Within HSE06 on r2SCAN geometries, an In atom (bonded to 7 O at 2.17 to 2.59 Å) in amorphous In-Ga-Zn oxide (In:Ga:Zn = 1:2:1) (defect-free, quenched sample 7) (remark: such values missed their lab check, which had only other elements; a learned potential made the glass) is found to have a quadrupole coupling C_Q of ¹¹⁵In of 158 MHz.